Simulation summary

Task: estimate the PBE result for rhombohedral Ta3Co8Al [R3m, rhombohedral] (5 GPa).
Answer: total magnetic moment per atom 0.2 μB/atom

Q: What does AM05 give for trigonal Co3Cu2 [P3m1, trigonal] (+2% equibiaxial strain in (0001))?
A: The total magnetic moment per atom is 1.0 μB/atom.